Simulation summary

With r2SCAN meta-GGA, we obtain for cubic K2TiPoO6 (Fm-3m) (remark: doubtful) a hole effective mass mh* harmonically averaged over directions of 1.302 m_0. Calculations on In3GaAl3P7 (R3m) with HSE06 hybrid DFT yield a heat of formation of -0.5 eV per atom.